At the r²SCAN and r²SCAN+rVV10 level, cubic ordered In0.75Al0.25As (space group P-43m) (remark: signs depend on the cell's orientation) shows an electronic part of the linear electro-optic coefficient r41 of -3.34 pm/V. According to r²SCAN, wurtz-kesterite copper zinc silicon sulfide (remark: signs depend on the cell's orientation) has an electronic part of the linear electro-optic coefficient r11 of 0.59 pm/V, an electronic part of the linear electro-optic coefficient r23 of 1.14 pm/V, an electronic part of the linear electro-optic coefficient r42 of 1.14 pm/V, an electronic part of the linear electro-optic coefficient r13 of -0.80 pm/V, an electronic part of the linear electro-optic coefficient r51 of -0.83 pm/V and an electronic part of the linear electro-optic coefficient r21 of 0.01 pm/V. At the r²SCAN level, monoclinic Mo2ZnO7 (space group P21) (remark: signs depend on the cell's orientation) shows an electronic part of the linear electro-optic coefficient r22 of -0.95 pm/V, an electronic part of the linear electro-optic coefficient r43 of 0.42 pm/V, an electronic part of the linear electro-optic coefficient r41 of -0.10 pm/V, an electronic part of the linear electro-optic coefficient r12 of -0.19 pm/V, an electronic part of the linear electro-optic coefficient r61 of -0.20 pm/V and an electronic part of the linear electro-optic coefficient r52 of -0.10 pm/V. According to r²SCAN, gamma-Cu3SbS3 (remark: signs depend on the cell's orientation) has an electronic part of the linear electro-optic coefficient r41 of 0.69 pm/V, an electronic part of the linear electro-optic coefficient r63 of 0.75 pm/V and an electronic part of the linear electro-optic coefficient r52 of 0.59 pm/V. At the r²SCAN level, stannite copper zinc germanium sulfide (remark: signs depend on the cell's orientation) shows an electronic part of the linear electro-optic coefficient r41 of 2.68 pm/V and an electronic part of the linear electro-optic coefficient r63 of 2.98 pm/V. At the r²SCAN level, monoclinic Ga3LaCaS7 (space group P21) (remark: signs depend on the cell's orientation) shows an electronic part of the linear electro-optic coefficient r63 of 0.25 pm/V, an electronic part of the linear electro-optic coefficient r52 of 0.25 pm/V, an electronic part of the linear electro-optic coefficient r32 of -0.34 pm/V, an electronic part of the linear electro-optic coefficient r43 of -0.34 pm/V, an electronic part of the linear electro-optic coefficient r12 of 0.06 pm/V and an electronic part of the linear electro-optic coefficient r22 of 0.45 pm/V. According to r²SCAN, trigonal scandium tellurate (Sc2TeO6) (space group P321) (remark: signs depend on the cell's orientation) has an electronic part of the linear electro-optic coefficient r41 of 0.00 pm/V and an electronic part of the linear electro-optic coefficient r11 of 0.10 pm/V. At the r²SCAN and r²SCAN+rVV10 level, GeTaF7 (space group P21) (remark: signs depend on the cell's orientation) shows an electronic part of the linear electro-optic coefficient r22 of 1.16 pm/V, an electronic part of the linear electro-optic coefficient r32 of -0.27 pm/V, an electronic part of the linear electro-optic coefficient r12 of 0.08 pm/V, an electronic part of the linear electro-optic coefficient r63 of -0.04 pm/V, an electronic part of the linear electro-optic coefficient r61 of 0.08 pm/V and an electronic part of the linear electro-optic coefficient r52 of -0.04 pm/V. According to r²SCAN, Bi6ZnO8(SO4)2 (space group C2) (remark: signs depend on the cell's orientation) has an electronic part of the linear electro-optic coefficient r32 of 0.22 pm/V, an electronic part of the linear electro-optic coefficient r43 of 0.23 pm/V, an electronic part of the linear electro-optic coefficient r22 of 0.21 pm/V, an electronic part of the linear electro-optic coefficient r61 of -0.20 pm/V, an electronic part of the linear electro-optic coefficient r52 of -0.06 pm/V and an electronic part of the linear electro-optic coefficient r63 of -0.06 pm/V. At the r²SCAN level, tetragonal InAg2BS4 (space group I-4) (remark: signs depend on the cell's orientation) shows an electronic part of the linear electro-optic coefficient r51 of 3.05 pm/V, an electronic part of the linear electro-optic coefficient r41 of -1.36 pm/V, an electronic part of the linear electro-optic coefficient r13 of 2.96 pm/V and an electronic part of the linear electro-optic coefficient r63 of -1.32 pm/V. At the r²SCAN level, RhNbO4 (space group I41md) (remark: signs depend on the cell's orientation) shows an electronic part of the linear electro-optic coefficient r51 of 2.17 pm/V, an electronic part of the linear electro-optic coefficient r33 of 1.06 pm/V and an electronic part of the linear electro-optic coefficient r13 of 2.23 pm/V. At the r²SCAN level, BaZnO2 (space group P3121) (remark: signs depend on the cell's orientation) shows an electronic part of the linear electro-optic coefficient r11 of -1.26 pm/V and an electronic part of the linear electro-optic coefficient r41 of 0.00 pm/V.